{"formula": "CuRhScSi₂", "sg": "I-4m2", "case": "(100) facet, 7.7 Å thick film", "xc": "AM05", "remark": "doubtful: it includes the strain energy of another functional's geometry", "surface energy [J/m²]": 1.99}
{"formula": "Ni₅V", "sg": "C2/m", "case": "(110) facet, 6.3 Å thick film", "xc": "PBEsol", "surface energy [J/m²]": 2.94}
{"formula": "Cu₃NiCo₃", "sg": "R3m", "case": "(11-20) facet, 6.2 Å thick film", "xc": "EAM (force field)", "surface energy [J/m²]": 1.99}
{"formula": "CuScSSe", "sg": "C2/m", "case": "(110) facet, 10.7 Å thick film", "xc": "PBEsol", "surface energy [J/m²]": 0.72}
{"formula": "AgPt₂Ru₃", "sg": "Cm", "case": "(010) facet, 5.4 Å thick film", "xc": "PBEsol", "surface energy [J/m²]": 2.46}
{"formula": "NbZrN", "sg": "P4/nmm", "case": "(100) facet, 8.2 Å thick film", "xc": "SevenNet-0 (machine-learned potential)", "surface energy [J/m²]": 1.71}
{"formula": "PdAu3Cu2In3", "sg": "P-62m", "case": "(10-10) surface, 6.6 Å film", "xc": "BLYP", "remark": "doubtful: it includes the strain energy of another functional's geometry", "surface energy [J/m²]": 0.44}
{"formula": "γ-MnO₂", "sg": "C2/m", "case": "(001) facet, 10.5 Å thick film", "xc": "HSE06", "remark": "not the ground state", "surface energy [J/m²]": 0.87}
{"formula": "Sc₄S", "sg": "R-3m", "case": "(10-11) facet, 8.8 Å thick film", "xc": "r2SCAN", "remark": "doubtful: the cells may differ in a second way, such as a distortion that only some of them made, so their differences needn't come from the stated change", "surface energy [J/m²]": 0.97}
{"formula": "ZnHgBeTe₃", "sg": "Imm2", "case": "(010) facet, 4.3 Å thick film", "xc": "HSE06", "surface energy [J/m²]": 0.18}
{"formula": "Ga₂Mn₂Sc₂C", "sg": "C2/m", "case": "(010) facet, 8.2 Å thick film", "xc": "MACE-MPA-0 (machine-learned potential)", "surface energy [J/m²]": 1.69}
{"formula": "ScHf4Rh5", "sg": "P4/mmm", "case": "(101) surface, 12.6 Å film", "xc": "HSE06", "remark": "doubtful: it includes the strain energy of another functional's geometry", "surface energy [J/m²]": 2.08}